zinc blende ZnS (F-43m, no. 216), substitutional bromine impurity at the sulfur site, 1/16 substitution / DFT-PBE (remark: doubtful: it includes the strain energy of another functional's geometry) / substitution energy: 1.84 eV
rhombohedral ordered In0.5Ga0.5AlO3 (R3, no. 146), substitutional silicon impurity at the aluminum site (site 2 of 2), 1/8 substitution / DFT-PBE (remark: doubtful: it includes the strain energy of another functional's geometry) / substitution energy: 2.96 eV
rhombohedral ordered In0.5Ga0.5Se0.5Te0.5 (R3m, no. 160), substitutional antimony impurity at the tellurium site, 1/7 substitution / r2SCAN+D3(BJ) / substitution energy: 1.23 eV
2H-molybdenum diselenide (P63/mmc, no. 194), substitutional aluminum impurity at the molybdenum site, (0001)-oriented, in-plane biaxial strain of +3%, 1 of 8 sites doped / PBE+D3(BJ) / substitution energy: 2.55 eV
luzonite-type In0.25Ga0.75As, substitutional lead impurity at the indium site, 1/4 substitution / DFT-PBEsol (remark: doubtful) / substitution energy: 1.39 eV
HfTiC2 (R-3m), B substituting for C, 1 in 14 / DFT (r2SCAN) / substitution energy: 1.38 eV
GST124, substitutional gallium impurity at the germanium site in a sheet, 1/4 substitution / DFT (LDA) (remark: doubtful: it includes the strain energy of another functional's geometry) / substitution energy: -0.02 eV
Ga3AsSb2 (Cm), In substituting for Ga (next to 2 As and 2 Sb), 1 in 15 / DFT-PBEsol / substitution energy: 0.14 eV
rhombohedral tricalcium silicate (R3m, no. 160), substitutional chlorine impurity at the oxygen site (site 6 of 9), 1/15 substitution / DFT (LDA) (remark: doubtful: it includes the strain energy of another functional's geometry) / substitution energy: 5.12 eV
tetragonal GaInSb3Sc (I4mm, no. 107), substitutional mercury impurity at the indium site, 1/5 substitution / DFT (r2SCAN) / substitution energy: 0.60 eV
monoclinic ordered Hf0.5Ti0.5Se2 (Pc, no. 7), substitutional nitrogen impurity at the selenium site (site 3 of 4), 1/16 substitution / PET-MAD-S 1.6 (machine-learned potential) / substitution energy: 0.79 eV
AlNZr2 MAX phase, substitutional oxygen impurity at the nitrogen site, 1/8 substitution / DFT (LDA) (remark: doubtful: it includes the strain energy of another functional's geometry) / substitution energy: -0.98 eV